First-principles data

1. In0.125Al0.5625Ga0.3125N/Ga0.4375Al0.5625N heterojunction on a (0001) GaN substrate: HSE06 + SOC electron barrier from In0.125Al0.5625Ga0.3125N into Ga0.4375Al0.5625N 0.410 eV, theoretical energy gap of In0.125Al0.5625Ga0.3125N 3.78 eV, theoretical energy gap of Ga0.4375Al0.5625N 4.22 eV
2. Ga0.125Al0.875N/AlN heterojunction on a (0001) AlN substrate: HSE06 + SOC electron barrier from Ga0.125Al0.875N into AlN 0.272 eV, theoretical energy gap of Ga0.125Al0.875N 5.33 eV, theoretical energy gap of AlN 5.64 eV
3. GaSb0.5As0.5/Al0.3125Ga0.6875As0.9375Sb0.0625 heterojunction on a (001) In0.05Ga0.95As substrate: HSE06 + SOC electron barrier from GaSb0.5As0.5 into Al0.3125Ga0.6875As0.9375Sb0.0625 -0.0202 eV, hole barrier from GaSb0.5As0.5 into Al0.3125Ga0.6875As0.9375Sb0.0625 0.703 eV, theoretical energy gap of GaSb0.5As0.5 0.863 eV, theoretical energy gap of Al0.3125Ga0.6875As0.9375Sb0.0625 1.55 eV
4. Cd0.25Mg0.75S0.8125Se0.1875/Al0.625In0.375P heterojunction on a (110) GaAs0.8125P0.1875 substrate: HSE06 + SOC (remark: this method failed a lab check: barrier for electrons) electron barrier from Cd0.25Mg0.75S0.8125Se0.1875 into Al0.625In0.375P -0.0114 eV
5. In0.5Al0.1875Ga0.3125As/In0.875Ga0.125As0.125P0.875 heterojunction on a (001) InP substrate: HSE06 + SOC electron barrier from In0.5Al0.1875Ga0.3125As into In0.875Ga0.125As0.125P0.875 0.0602 eV, hole barrier from In0.5Al0.1875Ga0.3125As into In0.875Ga0.125As0.125P0.875 0.248 eV, theoretical energy gap of In0.5Al0.1875Ga0.3125As 0.931 eV, theoretical energy gap of In0.875Ga0.125As0.125P0.875 1.24 eV
6. GaSb0.875As0.125/Al0.5In0.5As heterojunction on a (001) AlAs0.55Sb0.45 substrate: HSE06 + SOC electron barrier from GaSb0.875As0.125 into Al0.5In0.5As -0.276 eV, hole barrier from GaSb0.875As0.125 into Al0.5In0.5As 1.04 eV, theoretical energy gap of GaSb0.875As0.125 0.656 eV, theoretical energy gap of Al0.5In0.5As 1.42 eV
7. GaSb/AlSb0.5625As0.4375 heterojunction on a (001) GaSb substrate: HSE06 + SOC electron barrier from GaSb into AlSb0.5625As0.4375 0.121 eV, hole barrier from GaSb into AlSb0.5625As0.4375 0.592 eV, theoretical energy gap of GaSb 0.589 eV, theoretical energy gap of AlSb0.5625As0.4375 1.30 eV
8. Si/Sn0.125Ge0.875 heterojunction on a (001) Si0.25Ge0.75 substrate: HSE06 + SOC electron barrier from Si into Sn0.125Ge0.875 0.622 eV, hole barrier from Si into Sn0.125Ge0.875 -0.937 eV, theoretical energy gap of Si 0.627 eV, theoretical energy gap of Sn0.125Ge0.875 0.313 eV
9. InAs/In0.25Al0.75As0.375Sb0.625 heterojunction on a (001) InP substrate: HSE06 + SOC electron barrier from InAs into In0.25Al0.75As0.375Sb0.625 1.16 eV, hole barrier from InAs into In0.25Al0.75As0.375Sb0.625 -0.211 eV, theoretical energy gap of InAs 0.319 eV, theoretical energy gap of In0.25Al0.75As0.375Sb0.625 1.27 eV
10. Cd0.375Zn0.625Se/Cd0.25Mg0.75S0.375Se0.625 heterojunction on a (001) Cd0.375Zn0.625Se substrate: HSE06 + SOC electron barrier from Cd0.375Zn0.625Se into Cd0.25Mg0.75S0.375Se0.625 0.440 eV, hole barrier from Cd0.375Zn0.625Se into Cd0.25Mg0.75S0.375Se0.625 0.768 eV, theoretical energy gap of Cd0.375Zn0.625Se 1.85 eV, theoretical energy gap of Cd0.25Mg0.75S0.375Se0.625 3.06 eV
11. Ge/Si0.875Sn0.125 on Si(001): HSE06 + SOC electron barrier from Ge into Si0.875Sn0.125 -0.422 eV, hole barrier from Ge into Si0.875Sn0.125 0.567 eV, theoretical energy gap of Ge 0.455 eV, theoretical energy gap of Si0.875Sn0.125 0.600 eV
12. GaSb0.75As0.25/Al0.9375In0.0625As heterojunction on a (001) InP substrate: HSE06 + SOC electron barrier from GaSb0.75As0.25 into Al0.9375In0.0625As -0.00127 eV, hole barrier from GaSb0.75As0.25 into Al0.9375In0.0625As 1.03 eV, theoretical energy gap of GaSb0.75As0.25 0.634 eV, theoretical energy gap of Al0.9375In0.0625As 1.66 eV
13. Ga0.25In0.75As/In0.375Al0.625As0.6875Sb0.3125 heterojunction on a (110) In0.25Al0.75As substrate: HSE06 + SOC electron barrier from Ga0.25In0.75As into In0.375Al0.625As0.6875Sb0.3125 0.671 eV, hole barrier from Ga0.25In0.75As into In0.375Al0.625As0.6875Sb0.3125 -0.0338 eV, theoretical energy gap of Ga0.25In0.75As 0.495 eV, theoretical energy gap of In0.375Al0.625As0.6875Sb0.3125 1.13 eV
14. In0.1875Ga0.8125Sb/In0.0625Al0.5Ga0.4375Sb on GaSb(001): HSE06 + SOC electron barrier from In0.1875Ga0.8125Sb into In0.0625Al0.5Ga0.4375Sb 0.478 eV, hole barrier from In0.1875Ga0.8125Sb into In0.0625Al0.5Ga0.4375Sb 0.256 eV, theoretical energy gap of In0.1875Ga0.8125Sb 0.425 eV, theoretical energy gap of In0.0625Al0.5Ga0.4375Sb 1.16 eV
15. GaSb/In0.375Al0.625As0.8125Sb0.1875 heterojunction on a (001) GaSb substrate: HSE06 + SOC electron barrier from GaSb into In0.375Al0.625As0.8125Sb0.1875 -0.151 eV, hole barrier from GaSb into In0.375Al0.625As0.8125Sb0.1875 0.588 eV, theoretical energy gap of GaSb 0.589 eV, theoretical energy gap of In0.375Al0.625As0.8125Sb0.1875 1.03 eV
16. Si/Sn0.09375Ge0.90625 heterojunction on a (001) Si0.59Ge0.41 substrate: HSE06 + SOC electron barrier from Si into Sn0.09375Ge0.90625 0.553 eV, hole barrier from Si into Sn0.09375Ge0.90625 -1.08 eV, theoretical energy gap of Si 0.854 eV, theoretical energy gap of Sn0.09375Ge0.90625 0.325 eV
17. In0.625Ga0.375As0.875P0.125/In0.25Al0.75As on InP(001): HSE06 + SOC electron barrier from In0.625Ga0.375As0.875P0.125 into In0.25Al0.75As 0.814 eV, hole barrier from In0.625Ga0.375As0.875P0.125 into In0.25Al0.75As 0.280 eV, theoretical energy gap of In0.625Ga0.375As0.875P0.125 0.659 eV, theoretical energy gap of In0.25Al0.75As 1.75 eV
18. Ca0.5Pb0.5SnO3/AgNbO3 on SrTiO3(001): a dielectric-dependent hybrid + SOC (remark: this method failed a lab check: barrier for electrons) electron barrier from Ca0.5Pb0.5SnO3 into AgNbO3 -1.40 eV
19. InAs/In0.125Al0.875As0.4375Sb0.5625 heterojunction on a (001) InP substrate: HSE06 + SOC electron barrier from InAs into In0.125Al0.875As0.4375Sb0.5625 1.10 eV, hole barrier from InAs into In0.125Al0.875As0.4375Sb0.5625 -0.0205 eV, theoretical energy gap of InAs 0.319 eV, theoretical energy gap of In0.125Al0.875As0.4375Sb0.5625 1.40 eV
20. Ge0.40625Si0.59375/Ge0.03125Si0.96875 heterojunction on a (001) Si substrate: HSE06 + SOC electron barrier from Ge0.40625Si0.59375 into Ge0.03125Si0.96875 -0.129 eV, hole barrier from Ge0.40625Si0.59375 into Ge0.03125Si0.96875 0.396 eV, theoretical energy gap of Ge0.40625Si0.59375 0.831 eV, theoretical energy gap of Ge0.03125Si0.96875 1.10 eV
21. Ga0.3125In0.6875As/In0.1875Al0.8125As0.6875Sb0.3125 heterojunction on a (001) InP substrate: HSE06 + SOC electron barrier from Ga0.3125In0.6875As into In0.1875Al0.8125As0.6875Sb0.3125 1.06 eV, hole barrier from Ga0.3125In0.6875As into In0.1875Al0.8125As0.6875Sb0.3125 0.0849 eV, theoretical energy gap of Ga0.3125In0.6875As 0.477 eV, theoretical energy gap of In0.1875Al0.8125As0.6875Sb0.3125 1.62 eV
22. InP0.4375As0.5625/In0.6875Al0.3125As0.25P0.75 heterojunction on a (001) InP substrate: HSE06 + SOC electron barrier from InP0.4375As0.5625 into In0.6875Al0.3125As0.25P0.75 0.562 eV, hole barrier from InP0.4375As0.5625 into In0.6875Al0.3125As0.25P0.75 0.315 eV, theoretical energy gap of InP0.4375As0.5625 0.767 eV, theoretical energy gap of In0.6875Al0.3125As0.25P0.75 1.64 eV
23. Si/Sn0.0625Ge0.9375 heterojunction on a (001) Si0.75Ge0.25 substrate: HSE06 + SOC electron barrier from Si into Sn0.0625Ge0.9375 0.508 eV, hole barrier from Si into Sn0.0625Ge0.9375 -1.07 eV, theoretical energy gap of Si 0.961 eV, theoretical energy gap of Sn0.0625Ge0.9375 0.401 eV
24. In0.375Ga0.625As0.4375Sb0.5625/In0.1875Al0.8125As0.25Sb0.75 heterojunction on a (001) InAs substrate: HSE06 + SOC electron barrier from In0.375Ga0.625As0.4375Sb0.5625 into In0.1875Al0.8125As0.25Sb0.75 0.882 eV, hole barrier from In0.375Ga0.625As0.4375Sb0.5625 into In0.1875Al0.8125As0.25Sb0.75 0.256 eV, theoretical energy gap of In0.375Ga0.625As0.4375Sb0.5625 0.323 eV, theoretical energy gap of In0.1875Al0.8125As0.25Sb0.75 1.46 eV
25. In0.9375Ga0.0625As/In0.75Al0.25P on In0.625Al0.375As(001): HSE06 + SOC electron barrier from In0.9375Ga0.0625As into In0.75Al0.25P 0.791 eV, hole barrier from In0.9375Ga0.0625As into In0.75Al0.25P 0.535 eV, theoretical energy gap of In0.9375Ga0.0625As 0.341 eV, theoretical energy gap of In0.75Al0.25P 1.67 eV
26. Ga0.5625In0.4375As/GaSb0.5As0.5 heterojunction on a (001) In0.5Al0.5As substrate: HSE06 + SOC electron barrier from Ga0.5625In0.4375As into GaSb0.5As0.5 0.459 eV, hole barrier from Ga0.5625In0.4375As into GaSb0.5As0.5 -0.350 eV, theoretical energy gap of Ga0.5625In0.4375As 0.645 eV, theoretical energy gap of GaSb0.5As0.5 0.754 eV
27. InP/Al0.4375Ga0.5625As0.0625Sb0.9375 heterojunction on a (001) InP substrate: HSE06 + SOC electron barrier from InP into Al0.4375Ga0.5625As0.0625Sb0.9375 0.624 eV, hole barrier from InP into Al0.4375Ga0.5625As0.0625Sb0.9375 -1.08 eV, theoretical energy gap of InP 1.38 eV, theoretical energy gap of Al0.4375Ga0.5625As0.0625Sb0.9375 0.933 eV
28. Ga0.875In0.125As/AlAs heterojunction on a (001) Ga0.875In0.125As substrate: HSE06 + SOC electron barrier from Ga0.875In0.125As into AlAs 0.312 eV, hole barrier from Ga0.875In0.125As into AlAs 0.570 eV, theoretical energy gap of Ga0.875In0.125As 1.05 eV, theoretical energy gap of AlAs 1.93 eV
29. In0.375Ga0.625As/In0.25Al0.375Ga0.375As on In0.375Ga0.625As(001): HSE06 + SOC electron barrier from In0.375Ga0.625As into In0.25Al0.375Ga0.375As 0.437 eV, hole barrier from In0.375Ga0.625As into In0.25Al0.375Ga0.375As 0.167 eV, theoretical energy gap of In0.375Ga0.625As 0.743 eV, theoretical energy gap of In0.25Al0.375Ga0.375As 1.35 eV
30. GaSb0.125As0.875/In0.5Ga0.5P0.75Sb0.25 heterojunction on a (001) GaAs substrate: HSE06 + SOC electron barrier from GaSb0.125As0.875 into In0.5Ga0.5P0.75Sb0.25 0.147 eV, hole barrier from GaSb0.125As0.875 into In0.5Ga0.5P0.75Sb0.25 -0.0165 eV, theoretical energy gap of GaSb0.125As0.875 1.06 eV, theoretical energy gap of In0.5Ga0.5P0.75Sb0.25 1.19 eV
31. In0.5625Al0.0625Ga0.375As/In0.1875Al0.8125As0.875Sb0.125 heterojunction on a (001) InP substrate: HSE06 + SOC electron barrier from In0.5625Al0.0625Ga0.375As into In0.1875Al0.8125As0.875Sb0.125 0.798 eV, hole barrier from In0.5625Al0.0625Ga0.375As into In0.1875Al0.8125As0.875Sb0.125 0.188 eV, theoretical energy gap of In0.5625Al0.0625Ga0.375As 0.691 eV, theoretical energy gap of In0.1875Al0.8125As0.875Sb0.125 1.68 eV
32. BiGaO3/NaSbO3 heterojunction on a (001) NdGaO3 substrate: a dielectric-dependent hybrid + SOC (remark: this method failed a lab check: barrier for electrons) electron barrier from BiGaO3 into NaSbO3 -1.54 eV